A Zn atom (bonded to 4 O at 1.91 to 2.02 Å) (the lower in coupling of 2 such) in amorphous InGaZnO4 of low density (5.24 g/cm³) (defect-free, quenched sample 7) was studied in r2SCAN (remark: such values missed their lab check; a learned potential made the glass), where its electric quadrupole interaction constant C_Q(⁶⁷Zn) equals -19.1 MHz and its η$_Q$ equals 0.55.